Calculated properties

r2SCAN predicts that the (0001) surface of V4Au2C2N (P-3m1) has a surface energy γ of 0.9 J m⁻². r2SCAN predicts that the (110) surface of Rb4SiO4 (I-4) has a surface energy γ of 0.2 J m⁻². r2SCAN predicts that the (02-21) surface of BaLa12Mn3Al4S28 (P3) (remark: may be polar) has a surface energy γ of 0.7 J m⁻². r2SCAN+rVV10 gives the (114) surface of AgCuI2 (I-42d) (remark: perhaps lowered by a distortion) a surface energy γ of 0.2 J m⁻². r2SCAN gives the (110) surface of RbNaTlGaF6 (F-43m) a surface energy γ of 0.4 J m⁻². r2SCAN predicts that the (201) tetragonal TiTaFe4Al2 surface (P4/mmm) has a surface energy γ of 2.6 J m⁻². r2SCAN gives the (010) monoclinic GaAlSe3 surface (Cm) a surface energy γ of 0.4 J m⁻². r2SCAN gives the (01-12) rhombohedral Sr3Ge2Te6 surface (R-3c) (remark: may be polar) a surface energy γ of 0.3 J m⁻². r2SCAN+U+rVV10 gives the (201) β-SnWO4 surface a surface energy γ of 0.4 J m⁻². r2SCAN predicts that the (001) surface of BaTa8C8 (P-42m) has a surface energy γ of 0.4 J m⁻². RPBE gives the (110) cubic Ta4Ni25 surface (I-43m) (treated as non-magnetic) a surface energy γ of 1.9 J m⁻². r2SCAN predicts that the (211) surface of Nb3Ni2Si (Imma) (no spin) has a surface energy γ of 2.5 J m⁻². PBEsol gives the (11-1) monoclinic La4Au9Ga24 surface (C2/m) a surface energy γ of 0.8 J m⁻². r2SCAN gives the (010) monoclinic MnSn2O5 surface (Cc) a surface energy γ of 1.5 J m⁻². r2SCAN predicts that the (100) cubic WFeSi surface (F-43m) (treated as non-magnetic) (remark: may be polar) has a surface energy γ of 3.4 J m⁻². PBEsol gives the (01-12) surface of Sc3WRe5 (R-3m) a surface energy γ of 2.9 J m⁻². r2SCAN gives the (001) surface of BaBeH4 (Pnma) a surface energy γ of 0.4 J m⁻². r2SCAN gives the (110) tetragonal TlCu16B15S32 surface (P-4) a surface energy γ of 0.3 J m⁻². r2SCAN+rVV10 gives the (111) monoclinic Ag2CdSiTeSe3 surface (Cm) a surface energy γ of 0.4 J m⁻². r2SCAN gives the (102) face of orthorhombic TiO(SO4) (Pnma) a surface energy γ of 0.6 J m⁻². r2SCAN gives the (170) orthorhombic CaAcGe3 surface (Cmcm) a surface energy γ of 0.7 J m⁻². r2SCAN gives the (20-1) monoclinic ZrTa3N6 surface (P21/m) a surface energy γ of 1.4 J m⁻². r2SCAN predicts that the (100) monoclinic CaGeSiO5 surface (C2/c) has a surface energy γ of 0.7 J m⁻². r2SCAN+rVV10 predicts that the (101) orthorhombic Ag2SO4 surface (Fddd) has a surface energy γ of 0.5 J m⁻².